DFT results

compound & symmetry & case & theory & remark & relative energy E_rel (reference: Pnnm structure) [meV atom⁻¹] \\
\hline
1T-PdSe2 & - & initial structure: 1T (octahedral) & LDA & doubtful: it includes the strain energy of another functional's geometry & -59.97 \\
GaS & P63/mmc, hexagonal & starting from the NiAs-type structure & LDA & doubtful: it includes the strain energy of another functional's geometry & 146.3 \\
CN & F-43m, cubic & - & LDA & doubtful: it includes the strain energy of another functional's geometry & 1899 \\